DFT results

compound; symmetry; method; result
Sc₈As₃PSe₄; R3̄m, rhombohedral; r2SCAN; "ħω_p (intraband, unscreened) 4.27 eV; lowest of the three principal unscreened plasma energies 3.71 eV; lowest plasmon frequency 1.43 eV; transparency window width above the plasmon energy 0.00 eV; opaque-surface solar absorptance α_sol 60 %; T_lum (film thickness 10 nm) 53 %"
Ca₂ZrPt₃Si₄; P4̄m2, tetragonal; r2SCAN; "ħω_p (intraband, unscreened) 3.71 eV; lowest of the three principal unscreened plasma energies 1.89 eV; lowest plasmon frequency 17.04 eV; plasmonic quality factor −ε1/ε2 at 633 nm 0.15; opaque-surface solar absorptance α_sol 43 %; T_lum (film thickness 10 nm) 26 %"